Computed values

HSE06-D3(BJ)//r2SCAN+rVV10 with a ωB97M-V cluster correction run on low-cristobalite SiO₂(101) with 4.9 NH₂ per square nanometre, etch step (*O)3Si(NH2) + HF(g) + HF(g) → (*O)2SiF(NH2) + *OH + HF(g) (HF breaking the Si-O back bond, with a second HF as the proton's relay), 1.63 nm² cell (remark: not checked against measurements; the surface is metastable, as it has a lower form) finished: total binding energy of the two coadsorbed reactants relative to the free molecules and surface (negative if bound) = -1.33 eV, E_rxn (non-interacting products minus non-interacting reactants) = 0.43 eV, energy change on forming the adsorbed products from the separated reactants = -0.15 eV